First-principles data

dissociation of cyclo[CH2CH2CH2CH2CH2CH2]* into cyclo[CH2CH2CH2CH2CH2CH]* and H* on Si-terminated C54-TiSi2(111) was studied in RPBE//rev-vdW-DF2 (remark: not checked against measurements), where its reaction energy E_rxn, non-interacting separate adsorbates equals 0.40 eV. hydrogen loss from adsorbed CH2NH2 (CH2NH2* → CH2NH* + H*) on the Mo/Si-terminated (110) slab of tetragonal MoSi2 was studied in RPBE//rev-vdW-DF2 (remark: not checked against measurements), where its reaction energy E_rxn, non-interacting separate adsorbates equals -0.10 eV.